Simulation summary

Calculations on a sheet of PbAt2 (two layers, turned 180°, At over a deeper At) with HSE12 yield a calculated E_g (direct) of 2.772 eV.
With MACE-MPA-0 (machine-learned potential), we obtain for orthorhombic Mo2AsP (Pmm2, No. 25) (3 + 3 superlattice) a volume per atom of 15.1 Å^3/atom.